HfSiO₄ [F-43m], -2.25% biaxial strain in the (001) plane by GGA-PBE → lowest ω_opt(Γ) (< 0 if imaginary) -53.48 cm^-1, average electronic part of the relative permittivity 2.235, long-wavelength refractive index n_∞ averaged over polarisation directions 1.495, double refraction (n_e − n_o) 0.027 [experimental value: unstrained HfSiO4 (phase not stated): electronic permittivity 3.8]
ordered Ba₀.₅Ca₀.₅NbO₃ [P4/mmm] by GGA-PBEsol → mass density 5.821 g cm⁻³, average distance from each atom to its closest neighbor 2.166 angstrom, unit-cell edge length a 4.033 angstrom, c-axis lattice parameter 8.055 angstrom, average nearest-neighbor distance at the 6-coordinate Nb site 2.016 angstrom
YLuAl₂O₆ [P-3m1] by GGA-PBE → CBM effective mass 0.38 m₀
LuInO₃ [Pnma] by HSE03 → calculated electronic band gap 3.72 eV
AlSb [F-43m] by GGA-PBE → VRH Poisson's ratio 0.257, Vickers hardness predicted by an empirical model 4.343 GPa, aggregate compressional wave velocity V_P 4.638 km/s, transverse acoustic velocity v_T in polycrystalline form 2.655 km/s, Debye temperature (elastic) 281.8 K [experimental value: Poisson's ratio 0.26 (polycrystal, 298 K), Knoop hardness 4 GPa, longitudinal speed of sound 4.85 km/s (298 K), transverse speed of sound 2.84 km/s, Debye temperature 292 K]
ordered W₀.₅Mo₀.₅Se₂, two-dimensional structure, +0.8% biaxial strain in its plane by r²SCAN → electron affinity 3.98 eV
TaMo3S8 [P-6m2], -1.5% biaxial strain in the (0001) plane by revTPSS → calculated electronic band gap 0.00 eV
GeSb2SeTe3, sheet by GGA-PBEsol (remark: doubtful) → electron affinity 3.99 eV